Calculated properties

* MoGaB (#65): DFT (r2SCAN) density 7.43 g/cm³, cohesive energy 5.18 eV/atom, states at Fermi level 0.363 per eV per atom
* Sc<sub>3</sub>ZrCo<sub>3</sub>Pd<sub>4</sub>Sn<sub>4</sub> (#160), double counting: fixed, bands: r2scan, kelvin: 600: r²SCAN+DMFT at 600 K with a fixed double counting, paramagnetic paramagnet's gap by DMFT 0.0 eV
* Ti4O (Cmce): DFT (PBEsol) formation energy -1.18 eV/atom
* YPtGe (#109): DFT (r2SCAN) volume 20.9 Å³/atom
* FeMoF<sub>6</sub> (#31): r²SCAN+U bulk modulus 30 GPa
* FeSc2TaS6 (Cmc21): r²SCAN+rVV10 formation energy -1.52 eV/atom
* V<sub>2</sub>CoC<sub>2</sub> (#139): DFT (r2SCAN) density 6.34 g/cm³, energy above competing phases 83 meV/atom, cohesive energy 6.26 eV/atom, states at Fermi level 0.39 per eV per atom
* Cs2RbK6P3 (01-13) surface (P-3m1, no. 164): DFT (r2SCAN) surface energy 0.23 J/m2
* CaMnAl<sub>2</sub>O<sub>6</sub> (#19): r²SCAN+U computed least direct gap 2.77 eV
* FePd<sub>2</sub>ZnAs (#129): DFT (r2SCAN) magnetic moment 0.00 μB/atom
* ZrIrS<sub>4</sub> (#6): r²SCAN+rVV10 magnetic moment 0.00 μB/atom
* La<sub>2</sub>CoSb<sub>3</sub> (#11): r²SCAN+rVV10 density 6.88 g/cm³, energy above competing phases 83 meV/atom, cohesive energy 4.60 eV/atom, states at Fermi level 0.39 per eV per atom
* NbCuSiSb (#59): r²SCAN+rVV10 volume 16.4 Å³/atom
* LuYRh8B8 (P-4m2): PBEsol+DMFT at 600 K with a fixed double counting magnetic ions' share of the states at the poorer edge of the gap by DMFT, taken as 0 if there is no gap or a wide band sets it 0.00 %
* Mn2WO5 (P-1): r²SCAN+U density 6.50 g/cm³, energy above competing phases 13 meV/atom
* V<sub>25</sub>O<sub>32</sub> (#1): r²SCAN+U magnetic moment 0.00 μB/atom
* Sr7Sc6TiO18 (R-3): DFT (r2SCAN) computed band gap 3.91 eV
* Sc4MoN4 (P4/nmm): DFT (r2SCAN) (remark: the magnetic order is undecided) magnetic moment 0.00 μB/atom
* Na4Mn3SiO7 (P3): r²SCAN+U magnetic moment 0.00 μB/atom
* Si<sub>5</sub>O(PO<sub>4</sub>)<sub>6</sub> (#148): DFT (r2SCAN) computed band gap 6.69 eV
* Hf<sub>2</sub>Zr<sub>2</sub>Mn<sub>6</sub>InGa (#166): DFT (r2SCAN) (remark: the magnetic order is undecided) largest atomic moment 3.49 μB, magnetisation 0.00 T, size of the spin polarisation at Fermi level 0.00 %, lead of parallel spins over the best other order -45 meV per magnetic atom
* Mg<sub>2</sub>Al<sub>4</sub>ZrSiN<sub>8</sub> (#1): DFT (r2SCAN) magnetic moment 0.00 μB/atom
* Y<sub>3</sub>CuTe<sub>5</sub> (#8), (20-3)-oriented surface: DFT (r2SCAN) surface energy 0.42 J/m2
* MnTeCl<sub>6</sub> (#34): hybrid DFT (HSE06) computed least direct gap 3.15 eV
* Th<sub>3</sub>SiPON (#160): DFT (r2SCAN) volume 21.8 Å³/atom
* Ba3RhAs3 (P63/mmc): DFT (r2SCAN) formation energy -0.85 eV/atom
* Nb<sub>2</sub>CoP (#11): DFT (r2SCAN) volume 14.4 Å³/atom
* BaInNb<sub>2</sub>N<sub>5</sub> (#19): DFT (r2SCAN) magnetic moment 0.00 μB/atom
* GdCuO<sub>3</sub> (#167): r²SCAN+U volume 10.9 Å³/atom
* NiPd5Hg4 (P4/mmm): DFT (r2SCAN) (remark: the magnetic order is undecided) magnetic moment 0.12 μB/atom
* Li<sub>2</sub>CuVO<sub>4</sub> (#7): r²SCAN+U shear modulus 32 GPa, Young's modulus 85 GPa
* Tl<sub>2</sub>Cd<sub>3</sub>Te<sub>4</sub> (#72), (001)-oriented surface: r²SCAN+rVV10 surface energy 0.25 J/m2